Computed values

In4AsP2N (P-42m) by GGA-PBEsol → density 5.459 g/cm^3, average nearest-neighbour interatomic distance 2.360 Å, cell parameter a 5.710 Å, c 5.693 Å, average distance from P to its 4 nearest neighbors 2.538 Å, average distance from N to its 4 nearest neighbors 2.242 Å